First-principles data

With r2SCAN+SOC, we obtain for a neutral Zr vacancy (site 2 of 2) in MgZr3Pd12 in P4/mmm (32-atom cell, from the pure elements) (remark: doubtful: it includes the strain energy of another functional's geometry) a formation energy of 5.18 eV.
Calculations on a neutral indium-on-scandium antisite defect (In_Sc) in orthorhombic Sc2IrInO8 in Cmmm, orthorhombic (24-atom cell, from the pure elements) with MS-PBEl (remark: doubtful: it includes the strain energy of another functional's geometry) yield a formation energy of 5.37 eV.
Calculations on the neutral cadmium vacancy (V_Cd) (site 1 of 4) in monoclinic Cd2ZnSSe2 in Pm, monoclinic (48-atom cell, from the pure elements) with MS0 (remark: doubtful: it includes the strain energy of another functional's geometry) yield a formation energy of 3.34 eV.
With DFT-HSE06, we obtain for a neutral native strontium interstitial (Sr_i) in tetragonal SrPtAl2Si in I4mm, tetragonal (25-atom cell, from the pure elements) (remark: doubtful: it includes the strain energy of another functional's geometry) a formation energy of 5.17 eV.
With TM, we obtain for the neutral chromium vacancy (V_Cr) in rhombohedral CrS2 in R3m, rhombohedral (48-atom cell, S-rich) (remark: doubtful: it includes the strain energy of another functional's geometry) a formation energy of 3.42 eV.
With DFT-r2SCAN, we obtain for a neutral P vacancy (site 3 of 3) in Tc2P3 in C2/m (30-atom cell, P-rich) a formation energy of 2.00 eV.
With r2SCAN+rVV10, we obtain for a neutral sulfur-on-tin antisite defect (S_Sn) in rhombohedral Sn3PtS7Te in R3m, rhombohedral (24-atom cell, from the pure elements) (remark: doubtful: it includes the strain energy of another functional's geometry) a formation energy of 2.80 eV.
With DFT-PBEsol, we obtain for a neutral antimony-on-cobalt antisite defect (Sb_Co) (4-fold site) in hexagonal MgCo6SbAs3 in P-6m2, hexagonal (33-atom cell, from the pure elements) a formation energy of 3.76 eV.
With DFT-r2SCAN, we obtain for a neutral Cl-on-Mn antisite in CsMnCl3 in Pm-3m (30-atom cell, from the pure elements) a formation energy of 5.14 eV.
Calculations on a neutral zirconium-on-tin antisite defect (Zr_Sn) (site 2 of 2) in monoclinic Hf2ZrSn2S10 in Cm, monoclinic (30-atom cell, from the pure elements) with r2SCAN+rVV10 (remark: doubtful: it includes the strain energy of another functional's geometry) yield a formation energy of -3.95 eV.
With DFT-r2SCAN, we obtain for a neutral hydrogen interstitial defect (H_i) in hexagonal KLuO2 in P63/mmc, hexagonal (32-atom cell, from the pure elements) a formation energy of 2.97 eV.
Calculations on the neutral chromium vacancy (V_Cr) in cubic HfMoCr4 in F-43m, cubic (24-atom cell, from the pure elements) with DFT-HSE06 (remark: doubtful: it includes the strain energy of another functional's geometry) yield a formation energy of 1.92 eV.
Calculations on the neutral yttrium vacancy (V_Y) in trigonal YPdAs in P31m, trigonal (27-atom cell, from the pure elements) with r2SCAN+D3(BJ)-ATM yield a formation energy of 4.05 eV.
Calculations on the neutral tin vacancy (V_Sn) in tetragonal YRh2Sn in P4/mmm, tetragonal (32-atom cell, from the pure elements) with PET-OMat-S (machine-learned potential) yield a formation energy of 1.66 eV.
With DFT-HSE06, we obtain for a neutral Ge-on-Al antisite in Sr2AlGeAs in P-1 (30-atom cell, from the pure elements) (remark: doubtful: it includes the strain energy of another functional's geometry) a formation energy of 0.73 eV.
With DFT-HSE06, we obtain for the neutral scandium vacancy (V_Sc) (next to 1 Ga, 4 Ru, 6 Sc and 3 Sn) in rhombohedral Sc4Ru2GaSn in R-3m, rhombohedral (32-atom cell, from the pure elements) (remark: doubtful: it includes the strain energy of another functional's geometry) a formation energy of 1.72 eV.